Simulation summary

rock-salt SnSb (Fm-3m) by GGA-PBE -> DOS near EF (about ±0.2 eV) 0.475 states/eV per atom, avg. Fermi velocity vF 13.04 10⁵ m/s, orientationally averaged unscreened plasma frequency 8.683 eV, ρ × λ (directional average) 9.047 10⁻¹⁶ Ω m²
AuIn2Sn2Sb (R3m) by PET-MAD-S 1.6 (machine-learned potential) -> B0 52 GPa